DFT results

When SnAg2BeS4 (I-42m) is calculated with PET-OMat-S (machine-learned potential), the formation energy is -0.42 eV/atom. We ran rMGGAC on Ga3In3PAs5 (R3) and found that its median energy of the optical transitions is 4.812 eV. When a (001)-cut slab of IrBaAs2 (ca. 11 Å thick, in the ordered crystal's own setting, outermost Ir sites occupied by Co) is calculated with r2SCAN, the work function is 3.23 eV. When an isolated sheet of HfAg2Cl6 (P-31m) (N = 2 layers) is calculated with HSE06+D3, the computed band gap is 4.11 eV. We ran PBEsol on the Al2AgMn (110) surface (P4/mmm) (t_film = 5.9 Å) (remark: doubtful) and found that its density of states within about 0.2 eV of the Fermi level is 0.540 states/eV per atom and its spin polarisation near the Fermi level is -23.85 %. When Al4GaIn3N8 (P3m1) is calculated with HSE06, the computed widest gap near the Fermi level is 1.447 eV and the computed gap between filled and empty levels is 1.447 eV. When In4Co (Pm-3m) is calculated with LAK, the density of states within about 0.4 eV of the Fermi level is 0.451 states/eV per atom. We ran vdW-DF2 on the Ni2Ge3O8 (110) surface (C2/m) (t_film = 4.9 Å) and found that its net magnetic moment is 0.31 μB/atom.